{"formula": "chlorine-covered silicon (111) surface", "case": "reaction SiH4(g) + Cl* → H* + SiH3Cl(g) (exchange with a surface group; the two bonds swap partners) at a surface Si atom, surface supercell of 1.15 nm²", "xc": "HSE06-D3(BJ)//r2SCAN+rVV10 with a CCSD(T) cluster correction", "remark": "not checked against measurements", "Ea from the adsorbed state [eV]": 2.29, "saddle-point energy relative to the separated reactants [eV]": 2.13, "reverse barrier from the adsorbed products [eV]": 2.43, "energetic span δE, max(Ej − Ei) with state j after state i, desorption included [eV]": 2.29}
{"formula": "amorphous SiO2 with 4.1 OH per nm²", "case": "etch step (*O)SiF3 + H2O(g) → *OH + SiF3(OH)(g) (H2O breaking the last Si-O back bond; once the site has reacted with 2 HF), at a site where one Si atom starts bonded to F at 1.56, F at 1.57, F at 1.57, O at 1.60 Å, 1.45 nm² cell", "xc": "ωB97M-V//r2SCAN+rVV10", "remark": "r2SCAN+rVV10 missed its lab check on barriers; one patch of a glass that a learned potential made; one site of one small amorphous model; the surface is metastable, as it has a lower form", "Ea from the adsorbed state [eV]": 1.24, "transition-state energy vs. reactants at infinite separation [eV]": 0.75, "reverse barrier from the adsorbed products [eV]": 1.09}